First-principles data

formula  symmetry  system  method  remark  result
Ni3Pd  Cmmm  at 8 GPa  PET-OMat-S (machine-learned potential)  -  volume 11.7 Å³ per atom
Sn3Se4S2  -  atomically thin sheet, uniaxial strain ε_yy = +2%, y in-plane and ⊥ shortest lattice vector  PBEsol  -  calculated band gap 0.86 eV
ordered Zr0.5Ti0.5Nb2N3  C2  at 9 GPa  WC  -  calculated band gap 0.00 eV
TaNb3Bi4  Pmm2  +1% uniaxial strain along [001]  PBE  doubtful  density of states within about 0.2 eV of the Fermi level 0.313 states/eV per atom